Simulation summary

DD-PBE0 on HSE06 geometries predicts that Ga on Hf's site next to interstitial H in HfZrO4 (Pc) (polar orthorhombic phase, Hf and Zr in alternate (001) planes, charge -1, spin 1/2, about C1 symmetry, nucleus: O with 1 Ga at 1.99 Å, 2 Zr at 2.17 to 2.21 Å and 1 Hf at 2.23 Å, 1.99 Å from the atom with the most spin) (remark: this charge is never the stable one; the sign means little, as η is near 1) has a quadrupole coupling eQVzz/h of ¹⁷O of -1.45 MHz.
r²SCAN predicts that Si replacing La paired with Si replacing La in hexagonal La$_{2}$O$_{3}$ (charge 0, C1 but nearly Cs symmetry, local vibrational mode: the 6th highest of 6, mainly a stretch of O-Si) (remark: its lab check passed, but had no case like this) has a harmonic wavenumber of 676 cm-1, a harmonic wavenumber (³⁰Si in place of ²⁸Si at both of the defect's Si) of 668 cm-1 and a harmonic wavenumber (¹⁸O in place of ¹⁶O at an O 1.72 Å from the defect's Si) of 655 cm-1.
r2SCAN-D4/SMD//B3LYP-D4 predicts that the aqueous scission of the indium–oxygen bond in In(OH)$_{2}$(H$_{2}$O)-OIn(OH)$_{2}$(H$_{2}$O) (a molecular model for In$_{2}$O$_{3}$) by HF in the presence of H$_{3}$O⁺ (3 extra explicit H2O, [preassociated etchant] = 1 M, via initial coordination of the entering group to the metal) (remark: this method missed its lab check; a structure keeps a stray imaginary mode; the metal has fewer neighbors than in many solids, so may react far more easily than its film; the metal may hold too few waters; ωB97M-V's barriers on metals are below measured ones; forms with a further bridge, which can be much lower, were left out) has a Gibbs energy barrier at 25 °C (largest rise from the reactants or any minimum reached first) of 45.1 kJ/mol and a log10 of the Eyring rate per bond in s⁻¹ (25 °C, 1 mol/L of preassociated etchant) of 4.9.
HSE06 on r2SCAN geometries gives a Ga atom (bonded to 4 O at 1.84 to 1.89 Å) (the higher in coupling of 2 such) in non-crystalline In–Ga–Zn oxide with [In]:[Ga]:[Zn] = 1:4:1 (defect-free, melt-quenched sample 3) (remark: such values missed their lab check; a learned potential made the glass) a quadrupole coupling C_Q of ⁷¹Ga of 13.7 MHz.
PBEsol on r2SCAN geometries predicts that W-site Sb in amorphous W$_{64}$B$_{20}$N$_{16}$ (unweighted average over sites) (remark: not checked against measurements; a learned potential made the glass; other atoms move most in some hops; some hops don't start from their lowest state; only 2 sites gave a value; sites were chosen for an easy hop of the host's atom) has a barrier to hop into a neighbouring W vacancy of 0.07 eV.
r2SCAN+rVV10 predicts that the reaction SiH2* → SiH* + H* (decomposition of an adsorbed fragment; the group's H moves to a surface Si atom that is two bonds from its site) bridging the two atoms of one dimer (Si and Si) on otherwise clean Si0.5Ge0.5(001)-2×1, strained to the lattice of Si (−2.0%) (2.36 nm² cell) (remark: one random arrangement of the alloy) has a Si-H distance at the transition state (a bond that the reaction breaks) of 2.05 Å and a lower bound on the transition state's imaginary frequency of 801 cm-1.
PBEsol ΔSCF on r2SCAN+rVV10 geometries gives an O atom (bonded to C, and to 2 Mo of the surface; one of 2 alike) of intact adsorbed Co(CO)3(NO) on adsorbate-free Mo(110) (adsorbed at a surface density of 0.89 × 10¹⁴ per cm²) (remark: not checked against measurements) a core-level O 1s binding-energy shift (relative to O bonded to C in gaseous Co(CO)3(NO), after adding the adsorbate-free surface's work function) of -3.81 eV.
r²SCAN predicts that Cu on Y's site in cubic Y2O3 (Ia-3) (on the Y site with 6 O neighbours at a mean 2.28 Å, net spin 2 μB at charge 0 and 1 μB at charge -1, in a metastable form at charge 0) (remark: this method missed its lab check) has a transition level above valence band (0/-1) of 1.04 eV and a transition level below conduction band (0/-1) of 3.63 eV.